Computed values

MgAl2O4 [I41/amd], W substituting for Mg, 1 in 4 by AM05 → net magnetic moment of the simulation cell (spin only) 4 Bohr magnetons, highest spin moment of any atom 1.579 Bohr magnetons
monoclinic Sc2LuRb3Po6 [C2/m] by HLE17 → directional harmonic mean hole mass ⟨1/m_h*⟩⁻¹ 0.309 m0
D019 Co3Mo [P63/mmc], Al_Mo, doped with 25% aluminum by PBEsol+SOC → DOS near E_F (about ±0.4 eV) 1.195 states/eV per atom, net magnetic moment of the simulation cell (spin only) 0.005 Bohr magnetons, highest spin moment of any atom 0.004 Bohr magnetons
(010)-oriented monoclinic CrLaOSe2 surface [C2/m], 7.7 Å thick film by hybrid DFT (HSE06) → CBM depth below vacuum 3.46 eV
(100)-oriented tetragonal PdLaMgSi2 surface [I-4m2], 6.3 Å thick film by DFT-PBEsol → DOS near E_F (about ±0.2 eV) 0.702 states/eV per atom
SnTe3 [P4/nmm], (101) surface, 8.3 Å film by DFT (LDA) → calculated energy gap 0.00 eV
monoclinic Al5Ag4 [C2/m], Mg_Ag (next to 5 Ag and 7 Al), 1 of 12 replaced by DFT-PBEsol → DOS near E_F (about ±0.4 eV) 0.328 states/eV per atom
tetragonal AlCuAgTi [P4mm] by PET-OMAD-S (machine-learned potential) → bulk modulus B 119 GPa
AgHg2BSe4 [I-4] by r2SCANh → calculated energy gap 0.62 eV
antifluorite dimagnesium silicide, S_Si, 1 of 16 replaced by MS-PBEl (remark: doubtful: the moment doesn't fit the electron count, so bands are partly filled on this k-mesh) → net magnetic moment of the simulation cell (spin only) 1 Bohr magnetons, highest spin moment of any atom 0.010 Bohr magnetons
orthorhombic UBC (uranium boron carbide) [Cmcm] by MACE-MPA-0 (machine-learned potential) → average volume per atom 11.8 Å^3/atom
Sr2MgIn2 [P4/mbm], (100) surface, 11.9 Å film by HISS → calculated energy gap 0.00 eV